{"formula": "dehydroxylated α-quartz SiO2(0001) with a siloxane-bridge termination", "case": "gain peak (mostly the antisymmetric C-H stretch of CH3 bonded to N; the higher in wavenumber of 2 such) in the infrared difference spectrum (after less before, reacting groups only, field normal to the surface, 20 cm-1 line width) of the step SiMe3(NMe2) → SiMe3* + NMe2*, 1.4 nm² cell", "xc": "r2SCAN+rVV10", "remark": "such values missed their lab check in r2SCAN+rVV10; the product may have lower forms", "harmonic frequency [1/cm]": 3137}